crystal; space group; system; theory; result
yttria (Y2O3); C2/m; -; DFT-LDA; conduction-band effective mass 0.78 m₀
CaAg2Ga2(100) slab; P4/nmm; thickness t = 6.4 Å; WC; work function 3.47 eV